Calculated properties

low-cristobalite SiO2(101) (single-silanol coverage: 4.9 nm⁻²), band of the symmetric C-H stretch of CH3 bonded to Si (3 modes per cell) at the reacting site before the step O-SiMe3* + HfCl4 → O-HfCl3* + SiMe3Cl (earlier: SiMe3(NMe2) binds at O-H and loses NMe2 as HNMe2), 1.6 nm² surface cell | PBEsol (remark: not checked against measurements; rough, from few k-points) | per-cell infrared absorption intensity summed over x and y in the surface plane 6.9 km/mol